Calculated properties

amorphous In-Ga-Zn oxide (In:Ga:Zn = 1:1:2), Zn atom (bonded to 4 O; 3.94 Å from the defect) at an O vacancy (charge +2; the missing O was bonded to 4 Zn; nearest metals Zn at 2.2 Å, Zn at 2.5 Å, Zn at 2.6 Å, Ga at 3.3 Å and Ga at 3.6 Å) by r2SCAN (remark: not checked against measurements; a learned potential made the glass; without the cell's charged background, about 0.2 eV higher per unit of positive charge; with the core hole its sign may differ) → Zn 1s binding energy shift in the initial-state approximation, relative to the Zn mean in the pristine film 0.26 eV, initial-state ΔBE(Zn 1s) vs. the same atom without the defect 0.11 eV
amorphous Ga-Zn oxide (Ga:Zn = 1:2), Zn atom (bonded to 4 O; 3.85 Å from the defect) at an O vacancy with one H 3.9 Å away (charge -1; as H on metal; the missing O was bonded to 4 Zn; the metals nearest to the vacant site are Zn at 1.6 Å, Zn at 1.8 Å, Zn at 1.9 Å, Zn at 2.1 Å and Zn at 2.9 Å) by r2SCAN (remark: not checked against measurements; a learned potential made the glass; it may ionize in a larger cell; metals trap two of the electrons, and in HSE06 such forms are almost never as stable as charge +1; without the cell's charged background, about 0.2 eV higher per unit of positive charge; with the core hole its sign may differ) → Zn 1s binding energy shift in the initial-state approximation, relative to the Zn mean in the pristine film -0.04 eV, initial-state ΔBE(Zn 1s) vs. the same atom without the defect 0.16 eV
amorphous In-Zn oxide (In:Zn = 1:5), Zn atom (bonded to 4 O; 3.97 Å from the defect) at an O vacancy (charge 0; the missing O was bonded to 4 Zn; nearest metals Zn at 1.6 Å, Zn at 1.8 Å, Zn at 1.8 Å, Zn at 2.2 Å and Zn at 2.7 Å) by r2SCAN (remark: not checked against measurements; a learned potential made the glass; it may ionize in a larger cell; with the core hole its sign may differ) → Zn 1s binding energy shift in the initial-state approximation, relative to the Zn mean in the pristine film 0.36 eV, initial-state ΔBE(Zn 1s) vs. the same atom without the defect -0.01 eV
amorphous Ga-Zn oxide (Ga:Zn = 1:5), Zn atom (with a share of the trapped electrons; neighbours O at 1.97, 1.98 and 2.12 Å; nearest metal Zn at 2.49 Å; 1.86 Å from the defect) at an O vacancy (charge 0; the missing O was bonded to 1 Ga and 3 Zn; nearest metals Zn at 1.4 Å, Zn at 1.8 Å, Zn at 1.9 Å, Ga at 3.0 Å and Zn at 3.4 Å) by r2SCAN (remark: not checked against measurements; a learned potential made the glass; includes a lasting rearrangement of the glass; with the core hole its sign may differ) → Zn 1s binding energy shift in the initial-state approximation, relative to the Zn mean in the pristine film 0.42 eV, initial-state ΔBE(Zn 1s) vs. the same atom without the defect 0.78 eV
amorphous In-Zn oxide (In:Zn = 2:1), Zn atom (bonded to 4 O; 2.83 Å from the defect) at an O vacancy (charge 0; the missing O was bonded to 3 In and 1 Zn; nearest metals In at 2.0 Å, In at 2.1 Å, In at 2.5 Å, Zn at 2.8 Å and In at 3.0 Å) by r2SCAN (remark: not checked against measurements; a learned potential made the glass; it may ionize in a larger cell; with the core hole its sign may differ) → Zn 1s binding energy shift in the initial-state approximation, relative to the Zn mean in the pristine film 0.26 eV, initial-state ΔBE(Zn 1s) vs. the same atom without the defect -0.36 eV
amorphous mixed oxide of indium, gallium and zinc in the atomic proportions 2:1:3, Zn atom (bonded to 4 O; 3.04 Å from the defect) at interstitial H (charge -1; as H on metal; nearest metals In at 1.8 Å, Zn at 2.4 Å, Zn at 2.5 Å, In at 2.8 Å and Zn at 3.0 Å) by r2SCAN (remark: not checked against measurements; a learned potential made the glass; usually not the lowest form at this charge; without the cell's charged background, about 0.2 eV higher per unit of positive charge; with the core hole its sign may differ) → Zn 1s binding energy shift in the initial-state approximation, relative to the Zn mean in the pristine film 0.37 eV, initial-state ΔBE(Zn 1s) vs. the same atom without the defect 0.05 eV
amorphous mixed oxide of indium, gallium and zinc in the atomic proportions 1:1:4, Zn atom (bonded to 4 O; 3.82 Å from the defect) at interstitial H (charge -1; as a hydroxyl; nearest metals Zn at 2.5 Å, Zn at 2.7 Å, Zn at 2.8 Å, Zn at 2.8 Å and Ga at 3.0 Å) by r2SCAN (remark: not checked against measurements; a learned potential made the glass; metals trap two of the electrons, and in HSE06 such forms are almost never as stable as charge +1; without the cell's charged background, about 0.2 eV higher per unit of positive charge; with the core hole its sign may differ) → Zn 1s binding energy shift in the initial-state approximation, relative to the Zn mean in the pristine film -0.04 eV, initial-state ΔBE(Zn 1s) vs. the same atom without the defect -0.01 eV
amorphous Ga-Zn oxide (Ga:Zn = 1:1), Zn atom (bonded to 4 O; 2.51 Å from the defect) at an O vacancy (charge +2; the missing O was bonded to 2 Ga and 1 Zn; nearest metals Ga at 1.8 Å, Zn at 2.5 Å, Ga at 2.6 Å, Ga at 2.7 Å and Ga at 3.4 Å) by r2SCAN (remark: not checked against measurements; a learned potential made the glass; includes a lasting rearrangement of the glass; without the cell's charged background, about 0.2 eV higher per unit of positive charge; with the core hole its sign may differ) → Zn 1s binding energy shift in the initial-state approximation, relative to the Zn mean in the pristine film 0.12 eV, initial-state ΔBE(Zn 1s) vs. the same atom without the defect 0.35 eV
amorphous ternary oxide containing indium and zinc in a mole ratio of 1 to 2, Zn atom (bonded to 4 O; 3.76 Å from the defect) at an O vacancy with one H 2.9 Å away (charge -1; as H on metal; the missing O was bonded to 4 Zn; the metals nearest to the vacant site are Zn at 1.5 Å, Zn at 1.6 Å, Zn at 1.8 Å, Zn at 2.3 Å and Zn at 3.2 Å) by r2SCAN (remark: not checked against measurements; a learned potential made the glass; it may ionize in a larger cell; metals trap two of the electrons, and in HSE06 such forms are almost never as stable as charge +1; without the cell's charged background, about 0.2 eV higher per unit of positive charge; with the core hole its sign may differ) → Zn 1s binding energy shift in the initial-state approximation, relative to the Zn mean in the pristine film -0.03 eV, initial-state ΔBE(Zn 1s) vs. the same atom without the defect -0.06 eV
amorphous mixed oxide of indium, gallium and zinc in the atomic proportions 2:1:2, Zn atom (bonded to 4 O; 3.50 Å from the defect) at an O vacancy holding one H (charge -1; as H on metal; the missing O was bonded to 1 In, 1 Ga and 1 Zn; nearest metals Ga at 1.5 Å, Zn at 1.9 Å, In at 2.0 Å, Zn at 3.4 Å and Zn at 3.7 Å) by r2SCAN (remark: not checked against measurements; a learned potential made the glass; it may ionize in a larger cell; metals trap two of the electrons, and in HSE06 such forms are almost never as stable as charge +1; without the cell's charged background, about 0.2 eV higher per unit of positive charge; with the core hole its sign may differ) → Zn 1s binding energy shift in the initial-state approximation, relative to the Zn mean in the pristine film 0.26 eV, initial-state ΔBE(Zn 1s) vs. the same atom without the defect 0.15 eV
amorphous mixed oxide of indium, gallium and zinc in the atomic proportions 1:2:1, Zn atom (bonded to 6 O; to 5 O without the defect; 2.33 Å from the defect) at interstitial H (charge -1; as a hydroxyl; nearest metals Zn at 2.3 Å, Zn at 2.4 Å, Zn at 2.6 Å, Ga at 2.8 Å and Ga at 3.5 Å) by r2SCAN (remark: not checked against measurements; a learned potential made the glass; metals trap two of the electrons, and in HSE06 such forms are almost never as stable as charge +1; includes a lasting rearrangement of the glass; without the cell's charged background, about 0.2 eV higher per unit of positive charge; with the core hole its sign may differ) → Zn 1s binding energy shift in the initial-state approximation, relative to the Zn mean in the pristine film -0.34 eV, initial-state ΔBE(Zn 1s) vs. the same atom without the defect -0.75 eV
amorphous Ga-Zn oxide (Ga:Zn = 2:1), Zn atom (bonded to 5 O; 2.87 Å from the defect) at interstitial H (charge -1; as a hydroxyl; nearest metals Zn at 2.3 Å, Ga at 2.4 Å, Ga at 2.5 Å, Ga at 2.7 Å and Ga at 2.8 Å) by r2SCAN (remark: not checked against measurements; a learned potential made the glass; metals trap two of the electrons; includes a lasting rearrangement of the glass; without the cell's charged background, about 0.2 eV higher per unit of positive charge; with the core hole its sign may differ) → Zn 1s binding energy shift in the initial-state approximation, relative to the Zn mean in the pristine film -0.16 eV, initial-state ΔBE(Zn 1s) vs. the same atom without the defect 0.01 eV
amorphous mixed oxide of indium, gallium and zinc in the atomic proportions 5:1:6, Zn atom (bonded to 4 O; 3.71 Å from the defect) at an O vacancy (charge 0; the missing O was bonded to 2 In and 1 Ga; nearest metals In at 1.6 Å, Ga at 1.7 Å, In at 2.4 Å, Zn at 3.3 Å and In at 3.6 Å) by r2SCAN (remark: not checked against measurements; a learned potential made the glass; it may ionize in a larger cell; with the core hole its sign may differ) → Zn 1s binding energy shift in the initial-state approximation, relative to the Zn mean in the pristine film -0.21 eV, initial-state ΔBE(Zn 1s) vs. the same atom without the defect -0.04 eV
amorphous ternary oxide containing indium and zinc in a mole ratio of 1 to 3, Zn atom (bonded to 4 O; 3.78 Å from the defect) at interstitial H (charge +1; as a hydroxyl; nearest metals Zn at 2.2 Å, Zn at 2.5 Å, In at 2.7 Å, In at 2.8 Å and Zn at 2.8 Å) by r2SCAN (remark: not checked against measurements; a learned potential made the glass; without the cell's charged background, about 0.2 eV higher per unit of positive charge; with the core hole its sign may differ) → Zn 1s binding energy shift in the initial-state approximation, relative to the Zn mean in the pristine film -0.14 eV, initial-state ΔBE(Zn 1s) vs. the same atom without the defect 0.04 eV
InGaZnO$_4$ (amorphous, quench rate = 3 K/ps), Zn atom (bonded to 4 O; to 5 O without the defect; 2.31 Å from the defect) at an O vacancy (charge +2; the missing O was bonded to 2 Ga and 2 Zn; nearest metals Ga at 2.1 Å, Zn at 2.2 Å, Zn at 2.3 Å, Ga at 2.4 Å and In at 3.4 Å) by r2SCAN (remark: not checked against measurements; a learned potential made the glass; without the cell's charged background, about 0.2 eV higher per unit of positive charge; with the core hole its sign may differ) → Zn 1s binding energy shift in the initial-state approximation, relative to the Zn mean in the pristine film 0.38 eV, initial-state ΔBE(Zn 1s) vs. the same atom without the defect 0.65 eV
amorphous mixed oxide of indium, gallium and zinc in the atomic proportions 1:4:1, Zn atom (bonded to 4 O; 2.60 Å from the defect) at an O vacancy holding two H (charge +2; as one H on metal and a hydroxyl; the missing O was bonded to 1 In, 1 Ga and 2 Zn; nearest metals Zn at 1.9 Å, Zn at 2.0 Å, Ga at 2.2 Å, In at 2.4 Å and Ga at 3.5 Å) by r2SCAN (remark: not checked against measurements; a learned potential made the glass; the structure isn't a minimum in HSE06; without the cell's charged background, about 0.2 eV higher per unit of positive charge; with the core hole its sign may differ) → Zn 1s binding energy shift in the initial-state approximation, relative to the Zn mean in the pristine film 0.20 eV, initial-state ΔBE(Zn 1s) vs. the same atom without the defect -0.03 eV